benzotriazole adsorbed on hydroxylated anatase TiO2(001), with 4.7 terminal OH per nm², coverage 0.78 per nm², intact
functional: r2SCAN+rVV10
remark: not checked against measurements; the real surface's reconstruction is left out
ΔE_ads (negative means binding): -1.14 eV

attack of OH⁻ in water that breaks the Si-Si bond of Si(OSiH₃)₃-SiH₃ (a model cluster for native-oxide-covered silicon), with 3 extra explicit water molecules and 1 M etchant, via an associative route
functional: B3LYP-D4/C-PCM
remark: this method missed its lab check
ΔG(lower → upper point) at T = 25 °C using the barrier-determining pair from ωB97M-V: 49.1 kJ/mol

gaseous BeCl2
functional: PBE0-D3(BJ)
molecular dipole moment: 0.00 D
E(HOMO): -9.59 eV
calculated HOMO-LUMO energy gap: 8.92 eV
zero-point energy (ZPE): 12.0 kJ/mol
standard absolute molar entropy, 298 K: 252 J/(mol K)
harmonic vibrational frequency of the most intense IR band: 1139 cm⁻¹

non-crystalline InGaZnO₄, Ga atom (bonded to 4 O; 3.49 Å from the defect) at an O vacancy (charge 0; the missing O was bonded to 3 In; nearest metals In at 1.7 Å, In at 1.8 Å, In at 2.1 Å, Zn at 3.1 Å and In at 3.2 Å)
functional: DFT (r2SCAN)
remark: not checked against measurements; a learned potential made the glass; with the core hole its sign may differ
Ga 1s binding energy shift without final-state effects, relative to the Ga average in the defect-free film: -0.05 eV
initial-state Ga 1s core-level shift (CLS) from the same atom's binding energy in the pristine structure: -0.10 eV

amorphous oxide of Ga and Zn in the atomic ratio 5:1, Ga atom (neighbours O at 1.83, 1.93 and 2.05 Å; nearest metal Ga at 3.18 Å; 1.82 Å from the defect) with the most spin in its sphere at an O vacancy (charge +1; the missing O was bonded to 3 Ga; nearest metals Ga at 1.8 Å, Ga at 2.1 Å, Ga at 2.6 Å, Ga at 3.1 Å and Ga at 3.1 Å)
functional: HSE06 on r2SCAN geometries
remark: not checked against measurements; a learned potential made the glass; this method's Ga and In couplings were 30 to 70% too small in two measured radicals; the isotropic part lacks core polarization; this form is never the stable one in HSE06
isotropic hyperfine parameter for ⁶⁹Ga: 4409 MHz
smallest-magnitude ⁶⁹Ga A-tensor principal value: 4335 MHz
principal ⁶⁹Ga HFCC (middle in magnitude): 4336 MHz
principal ⁶⁹Ga hyperfine coupling constant of largest magnitude: 4557 MHz

La-doped wurtzite Al₀.₇₅Sc₀.₂₅N with La on 8.33% of cation sites, (0001)-oriented film at -3% biaxial strain, single Al₃₂Sc₁₂La₄N₄₈ special quasirandom structure
functional: r2SCAN+rVV10
mean Z*⊥(Al), perpendicular to c: 2.62 e
mean BEC of Al along c: 2.74 e
mean Z*⊥(La), perpendicular to c: 3.82 e
mean BEC of La along c: 3.92 e
mean Z*⊥(Sc), perpendicular to c: 3.13 e
mean BEC of Sc along c: 3.24 e

(101)-oriented α-cristobalite SiO₂ with a single-silanol surface concentration of 4.9 × 10¹⁴ cm⁻², surface O atom (bonded to H and Si, and to Hf of the adsorbate; level with the adsorbate-free surface's top heavy atom) beside reacted Hf(OiPr)4 (turned into C12H29HfO4 (with H from the slab, on O)), θ = 0.61 nm⁻²
functional: PBEsol ΔSCF on r2SCAN+rVV10 geometries
remark: its lab check passed, but had no case like this; other products may be lower
O 1s binding energy (referenced to the vacuum level of the adsorbate-free surface, calibrated to one measured line): 538.70 eV
O 1s BE shift from the substrate signal: 0.76 eV

adsorbed RuO₄ on a bare monoclinic ZrO₂ (-111) surface, molecular adsorbate, areal density 0.75 nm⁻²
functional: RPA+rSE@PBEsol//r2SCAN+rVV10
remark: not checked against measurements
ΔE_ads (negative means binding): -1.59 eV

a-In–Ga–Zn–O with cation ratio In:Ga:Zn = 1:3:6, H atom (neighbours Zn at 1.81 Å (which has 4 O); nearest O at 2.33 and 2.39 Å) with the most spin in its sphere at interstitial H (charge 0; as H on metal; nearest metals Zn at 1.8 Å, Zn at 2.4 Å, Ga at 2.7 Å, Ga at 2.8 Å and In at 3.3 Å)
functional: HSE06 on r2SCAN geometries
remark: a learned potential made the glass; the structure isn't a minimum in HSE06; this form is never the stable one in HSE06
site-projected s spin magnetisation (PAW sphere): 0.288 electrons

bixbyite In₂O₃ [No. 206], Al_In defect, charge +1, spin 1/2, on the In site with 6 O at a mean 2.19 Å, about C2 symmetry, nucleus: In with 5 O at 2.11 to 2.19 Å, 2.53 Å from the atom with the most spin, mean of 2 alike
functional: PBEsol on HSE06 geometries
remark: the isotropic part lacks core polarization
A_iso(¹¹⁵In): -85.1 MHz
axial hyperfine parameter b for indium-115 (with A∥ = a + 2b): 3.36 MHz

α-Al₂O₃ [No. 167], Wᵢ defect, charge +1, spin 1/2, about Ci symmetry, nucleus: Al with 6 O at 1.79 to 2.22 Å and 1 W at 2.28 Å, 2.28 Å from the atom with the most spin, mean of 2 alike
functional: PBEsol on HSE06 geometries
remark: the isotropic part lacks core polarization
²⁷Al Fermi contact coupling A_iso: -22.6 MHz
²⁷Al anisotropic hyperfine constant b (A∥ = a + 2b): 0.72 MHz

diamond-cubic Ge [Fd-3m], C on Ge's site next to a vacancy of Ge, net spin 2 μB at charge -2 and 1 μB at charge -3
functional: HISS
remark: the spin is unsure; such values missed their lab check
relaxation energy in charge state -2, from the equilibrium geometry of charge state -3: 0.11 eV
Huang–Rhys factor S for relaxation in charge state -2 from the geometry of charge state -3: 8.9
effective phonon energy at charge -2, -2/-3 configuration coordinate: 13 meV
relaxation energy in charge state -3, from the equilibrium geometry of charge state -2: 0.16 eV
Huang–Rhys factor S for relaxation in charge state -3 from the geometry of charge state -2: 12
effective phonon energy at charge -3, -2/-3 configuration coordinate: 13 meV

free-standing pristine monolayer 1T-HfS2
functional: r2SCAN+rVV10
in-plane lattice constant: 3.630 Å

CoSi2 [Fm-3m], fluorite-type structure, in shear on (111) along [-1-12], other stresses relaxed
functional: DFT (r2SCAN)
remark: past the first instability in r2SCAN
shortest Si–Si bond length at peak stress among bonds present in the unstrained crystal: 2.47 Å
longest Si–Si bond length at peak stress (bonds as defined in the unstrained crystal): 3.74 Å
d_min(Co–Si) at peak stress (neighbor pairs of the unstrained lattice): 2.28 Å
maximum Co–Si bond length at peak stress (bonds as defined in the unstrained crystal): 2.52 Å

gaseous SnH3I, name: trihydridoiodotin
functional: ωB97M-V//ωB97X-D3(BJ)
E(cation//cation) − E(cation//neutral): -0.32 eV

fluorosilicate glass (SiOF) with 7% F (modelled as Si36F8O68), reaction Si-F + H2 → Si-H + HF of one molecule with one Si-F bond, at one 1.58 Å bond picked as typical, with the attacked Si bonded to F at 1.58, O at 1.60, O at 1.61 and O at 1.61 Å, and the leaving F to 1 Si
functional: PBE0-D3(BJ) on r2SCAN+rVV10 geometries
remark: the same calculation in r2SCAN+rVV10 missed its lab check on reaction energies; the glass is a bond-switching model
reaction energy (relative to the gas-phase molecule and pristine glass, by-product in the gas phase, negative if exothermic): 1.28 eV